DFT results

AlB2-type yttrium diboride, hydrogen at an interstitial site (H_{i}) by DFT-r2SCAN → E_bind (single H interstitial) -0.10 eV, effective volume of one added hydrogen atom 1.8 Å³, net cell magnetic moment change ΔM for one added H atom 0.00 Bohr magnetons
Li2Ni2Mo3O12 (space group P-1) by r2SCAN+U → net magnetic moment μ 0.00 Bohr magnetons per atom
Th2TiN3 (space group Immm), dilute O solute by DFT-r2SCAN → E_sol(O_N) -5.24 eV, solution energy of O on the N site at saturation 0.78 eV, ΔV per O-for-N substitution -0.7 Å³
W5Ni6Pd7 (space group Pmmm) by DFT-r2SCAN → volume 13.5 A^3/atom
manganese disilicide (space group P6222) by DFT-r2SCAN → G-modulus 114 GPa, elastic modulus 289 GPa
Ga2MoO6 (space group P42/mnm) by r2SCAN+U → net magnetic moment μ 0.00 Bohr magnetons per atom
ErMn2Si2 (001) surface (space group I4/mmm) by DFT-r2SCAN → adsorption energy of intact CH4 (r²SCAN) -0.11 eV
Ta16Ru7 (001) surface (space group I4/mmm), slab: large by DFT-r2SCAN → H adsorption energy (r2SCAN) -0.40 eV
Mo2N3 (10-12) surface (space group P63/mcm) by DFT-r2SCAN → WF 4.92 eV
Fe4CoGa2 (space group R-3m), (10-14) surface by DFT-r2SCAN → surface energy 1.98 J/m2
LaAc3O6 (space group P-3m1) by DFT-HSE06 → net magnetic moment μ 0.00 Bohr magnetons per atom
CoGaAl2O6 (space group P2/c) by DFT-r2SCAN → G-modulus 146 GPa, elastic modulus 367 GPa
HgCd35Te28Se8 (space group P-4m2), silver at an interstitial site (Ag_{i}) by r2SCAN+rVV10 (remark: may include the filling of a band) → E_bind (single Ag interstitial) 0.22 eV
ErZnAl (space group P63mc) by DFT-r2SCAN → G-modulus 66 GPa, elastic modulus 156 GPa
Ra2Pt (space group P-3m1) by r2SCAN+rVV10 → crystallographic density D_x 7.53 g/cc, E_compound − E_competing phases -41 meV per atom, cohesive energy of the solid 3.75 eV per atom, density of states at the Fermi level 0.41 per eV per atom
La15Cu16AlO48 (space group Cm) by r2SCAN+U → volume 11.5 A^3/atom
BaLa5Al2O2 (space group P4/mmm) by r2SCAN+rVV10 → E_surf for the lowest-energy termination of the most easily formed face 0.44 J/m2, work function ϕ of the energetically favoured termination of the easiest-to-form crystal face 2.00 eV
MgSnF4 (space group P-1) by DFT-r2SCAN → volume 13.4 A^3/atom
ThHfO4 (space group P2/c) by DFT-r2SCAN → G-modulus 79 GPa, elastic modulus 207 GPa
BaY4Ga5 (space group Cmcm) by r2SCAN+rVV10 → G-modulus 31 GPa, elastic modulus 75 GPa
HoPt (space group Cmcm) by DFT-r2SCAN (remark: 4f moments left out) → net magnetic moment μ 0.00 Bohr magnetons per atom
Ta3Al3C (space group Fd-3m) by DFT-r2SCAN → net magnetic moment μ 0.00 Bohr magnetons per atom
Ba5SrMg2Si4O16 (001) surface (space group P2) by DFT-r2SCAN → ionization energy 5.30 eV
tantalum pentoxide (100) surface (space group I4/m) by DFT-r2SCAN → surface energy 1.02 J/m2
BeSiO3 (space group Ibam) by DFT-HSE06 → net magnetic moment μ 0.00 Bohr magnetons per atom
Ti8MoC6Sb2 (space group Cm), neutral antimony monovacancy (VSb), in the antimony-rich limit by DFT-r2SCAN → formation energy E_f 1.94 eV
Cs3KLi2(PO4)2 (space group P21/m) by DFT-HSE06 → calculated smallest direct band-gap energy E_g,dir 5.82 eV
Rh2SbTe (space group P-6m2) by r2SCAN+rVV10 → G-modulus 52 GPa, elastic modulus 140 GPa
TlYSe2 (110) surface (space group I4/mcm) by r2SCAN+rVV10 (remark: the crystal distorts in a learned potential) → electron affinity χ from a semilocal functional 3.75 eV, semi-local DFT ionization potential (IP) 4.71 eV
beryllium oxide (0001) surface (space group P63/mmc) by r2SCAN+rVV10 → surface energy 0.28 J/m2
CaMgTe2 (space group Fd-3m) by r2SCAN+rVV10 → crystallographic density D_x 4.59 g/cc, E_compound − E_competing phases 34 meV per atom, cohesive energy of the solid 3.70 eV per atom
Na3TaP2 (space group Ibam) by r2SCAN+rVV10 → volume 22.4 A^3/atom